DFT results

Q: What does RPBE//r2SCAN+rVV10 give for the reaction SiH3Cl(g) → SiH2Cl* + H* (dissociative adsorption) at two neighbouring rebonded atoms at a step's foot (bare Si and bare Si) on otherwise H-covered Si(001)-2×1 with rebonded SB steps (4.73 nm² cell) (remark: not checked against measurements)?
A: The adsorption energy before reaction, E(adsorbed) − E(separated) is 0.10 eV and the E_rxn (product vs. separated reactants) is -2.03 eV.